Simulation summary

The removal of one surface atom as NH3(g) on rearranged clean β-Si3N4(0001) + 12.0 H(ads) per nm² (1.50 nm² cell) was studied in rev-vdW-DF2//r2SCAN+rVV10 (remark: not checked against measurements; a rebuilt layer, which a real surface needn't reach; an upper bound), where its removal energy at the easiest site found, with any ligands taken from the surface equals 4.99 eV.
The removal of one surface atom as SiF2(g) on Si(111) (top Si atoms each bonded to one OH) after replacing 7.8 OH/nm² with F (1.15 nm² cell) was studied in RPBE//r2SCAN+rVV10 (remark: not checked against measurements; an upper bound), where its removal energy at the easiest site found, with any ligands taken from the surface equals 3.92 eV.
Within rev-vdW-DF2//r2SCAN+rVV10, the removal of one surface atom as GeCl(g) on germanium (100)-(2×1) whose dimers each hold one OH and one hydrogen, all OH on the same side of the row, after 2.3 OH per nm² are replaced by chlorine (1.28 nm² cell) (remark: not checked against measurements; an upper bound) is found to have a removal energy at the easiest site found, with any ligands taken from the surface of 4.09 eV.
Within r2SCAN+rVV10, the removal of one surface atom as Nb(g) on initially bare Nb(110), after adsorbing 6.5 I per nm² (0.92 nm² cell) (remark: not checked against measurements; an upper bound) is found to have a removal energy at the easiest site found, with any ligands taken from the surface of 7.84 eV.
The removal of one surface atom as LaCl3(g) on HCl/hexagonal La2O3(0001) at 7.5 HCl nm⁻², from the clean surface (1.20 nm² cell) was studied in HSE06//r2SCAN+rVV10 (remark: not checked against measurements; a rebuilt layer, which a real surface needn't reach; an upper bound), where its removal energy at the easiest site found, with any ligands taken from the surface equals 5.70 eV.
The removal of one surface atom as SrBr2(g) on clean SrO-terminated tetragonal SrTiO3(001) surface after substitution of 0.8 O nm⁻² by 2 Br each (1.21 nm² cell) was studied in RPBE//r2SCAN+rVV10 (remark: not checked against measurements; an upper bound), where its removal energy at the easiest site found, with any ligands taken from the surface equals 4.32 eV.
Within HSE06//r2SCAN+rVV10, the removal of one surface atom as SCl2(g) on MoS2 nanosheet one layer thick, carrying 8.6 Cl adatoms per square nanometre (1.40 nm² cell) (remark: not checked against measurements; a rebuilt layer, which a real surface needn't reach; an upper bound; its electronic state is in doubt) is found to have a removal energy at the easiest site found, with any ligands taken from the surface of 1.35 eV.
The removal of one surface atom as TiBr(g) on reconstructed clean C54-TiSi2(001) after adsorption of 5.1 Br per nm² (1.57 nm² cell) was studied in rev-vdW-DF2//r2SCAN+rVV10 (remark: not checked against measurements; a rebuilt layer, which a real surface needn't reach; an upper bound), where its removal energy at the easiest site found, with any ligands taken from the surface equals 6.27 eV.
Within r2SCAN+rVV10, the removal of one surface atom as Ir(g) on initially bare Ir(111), after adsorbing 23.6 O per nm² (0.76 nm² cell) (remark: not checked against measurements; a rebuilt layer, which a real surface needn't reach; an upper bound; r2SCAN+rVV10's magnetism here may be an artefact) is found to have a removal energy at the easiest site found, with any ligands taken from the surface of 8.10 eV.
Within RPBE//r2SCAN+rVV10, the removal of one surface atom as Si(g) on H-passivated 4H-SiC(000-1), one H on each outermost C, after 2.0 O per nm² have been taken up (0.98 nm² cell) (remark: not checked against measurements; a rebuilt layer, which a real surface needn't reach; an upper bound; on the hexagonally stacked one of this polytype's two terraces) is found to have a removal energy at the easiest site found, with any ligands taken from the surface of 8.10 eV.
Within r2SCAN+rVV10, the removal of one surface atom as Zr(g) on S adsorbed on clean ZrN(100), coverage 7.2 nm⁻² (0.84 nm² cell) (remark: not checked against measurements; a rebuilt layer, which a real surface needn't reach; an upper bound; the slab may be too thin) is found to have a removal energy at the easiest site found, with any ligands taken from the surface of 10.58 eV.
Within rev-vdW-DF2//r2SCAN+rVV10, the removal of one surface atom as AlF3(g) on rearranged form of fluorinated α-Al2O3(1-102), with terminal F and bridging F, after adsorbing 3.3 HF per nm² (1.22 nm² cell) (remark: not checked against measurements; a rebuilt layer, which a real surface needn't reach; an upper bound) is found to have a removal energy at the easiest site found, with any ligands taken from the surface of 2.45 eV.
The removal of one surface atom as V(g) on bare (100) facet of VN (0.67 nm² cell) was studied in rev-vdW-DF2//r2SCAN+rVV10 (remark: not checked against measurements; an upper bound; its electronic state is in doubt), where its removal energy at the easiest site found, with any ligands taken from the surface equals 8.02 eV.
The removal of one surface atom as AuF(g) on F/Au(100) with 23.8 F atoms nm⁻² adsorbed on the originally clean surface (1.34 nm² cell) was studied in r2SCAN+rVV10 (remark: not checked against measurements; a rebuilt layer, which a real surface needn't reach; an upper bound), where its removal energy at the easiest site found, with any ligands taken from the surface equals 3.36 eV.
The removal of one surface atom as InCl(g) on Cl adsorbed on clean InP(110), coverage 2.7 nm⁻² (1.47 nm² cell) was studied in HSE06//r2SCAN+rVV10 (remark: not checked against measurements; a rebuilt layer, which a real surface needn't reach; an upper bound), where its removal energy at the easiest site found, with any ligands taken from the surface equals 2.29 eV.
Within RPBE//r2SCAN+rVV10, the removal of one surface atom as WO2F2(g) on initially uncovered monoclinic-phase WO3 (001) facet following adsorption of 3.7 HF per square nanometre (1.08 nm² cell) (remark: not checked against measurements; an upper bound) is found to have a removal energy at the easiest site found, with any ligands taken from the surface of 0.92 eV.
Within r2SCAN+rVV10, the removal of one surface atom as TaO(g) on initially bare cubic TaN(100), after replacing 7.8 N per nm² by 2 O each (0.77 nm² cell) (remark: not checked against measurements; a rebuilt layer, which a real surface needn't reach; an upper bound; r2SCAN+rVV10's magnetism here may be an artefact; the slab may be too thin; the starting surface has a lower form) is found to have a removal energy at the easiest site found, with any ligands taken from the surface of 7.41 eV.
The removal of one surface atom as RhF3(g) on F/Rh(100) with 7.0 F atoms nm⁻² adsorbed on the originally clean surface (1.15 nm² cell) was studied in rev-vdW-DF2//r2SCAN+rVV10 (remark: not checked against measurements; an upper bound), where its removal energy at the easiest site found, with any ligands taken from the surface equals 5.73 eV.
Within rev-vdW-DF2//r2SCAN+rVV10, the removal of one surface atom as Ru(g) on F/Ru(10-10) with 8.7 F atoms nm⁻² adsorbed on the originally clean surface (0.92 nm² cell) (remark: not checked against measurements; an upper bound; its electronic state is in doubt; r2SCAN+rVV10's magnetism here may be an artefact) is found to have a removal energy at the easiest site found, with any ligands taken from the surface of 7.56 eV.
Within HSE06//r2SCAN+rVV10, the removal of one surface atom as H2O(g) on fluorinated MgO(111) with a bridging-F density of 13.1 nm⁻² and a HF coverage of 6.6 nm⁻² (0.92 nm² cell) (remark: not checked against measurements; a rebuilt layer, which a real surface needn't reach; an upper bound) is found to have a removal energy at the easiest site found, with any ligands taken from the surface of 0.98 eV.
The removal of one surface atom as NH3(g) on AlN(0001) surface precovered with 3/4 ML NH2 and 1/4 ML NH3 atop Al, with 2.0 HCl per nm² then adsorbed (1.00 nm² cell) was studied in r2SCAN+rVV10 (remark: not checked against measurements; a rebuilt layer, which a real surface needn't reach; an upper bound; the polar slab has an unscreened field), where its removal energy at the easiest site found, with any ligands taken from the surface equals 0.75 eV.
The removal of one surface atom as AsO(g) on O adsorbed on clean GaAs(110), coverage 26.6 nm⁻² (1.35 nm² cell) was studied in RPBE//r2SCAN+rVV10 (remark: not checked against measurements; a rebuilt layer, which a real surface needn't reach; an upper bound), where its removal energy at the easiest site found, with any ligands taken from the surface equals 3.43 eV.
The removal of one surface atom as H2O(g) on 0.9 HCl/nm² adsorbed on hydroxylated monoclinic ZrO2(001) with an initial bridging-OH coverage of 7.5 nm⁻² (1.07 nm² cell) was studied in r2SCAN+rVV10 (remark: not checked against measurements; an upper bound), where its removal energy at the easiest site found, with any ligands taken from the surface equals 1.91 eV.
The removal of one surface atom as Co(g) on initially bare Co(0001), after adsorbing 14.3 H per nm² (0.63 nm² cell) was studied in rev-vdW-DF2//r2SCAN+rVV10 (remark: not checked against measurements; an upper bound; its electronic state is in doubt), where its removal energy at the easiest site found, with any ligands taken from the surface equals 6.53 eV.